Formula, Case, Method, Remark, O K-edge onset energy relative to that of the same atom in the defect-free cell [eV], Shift in the center of gravity of the O K-edge absorption relative to the same atom without the defect [eV]
"a-InGaZnO4 (low density, 4.75 g/cc)", "O atom (neighbours Zn at 1.99 Å (which has 3 O), Zn at 2.05 Å (3 O), In at 2.16 Å (5 O), In at 2.17 Å (5 O); 2.8 Å from the defect) at an O vacancy (charge 0; the missing O was bonded to 1 In and 3 Zn; nearest metals Zn at 1.6 Å, In at 1.6 Å, Zn at 2.3 Å, Zn at 3.0 Å and Zn at 3.1 Å)", LAK with a full core hole on r2SCAN geometries, such values missed their lab check; a learned potential made the glass; includes a lasting rearrangement of the glass, 0.22, 0.15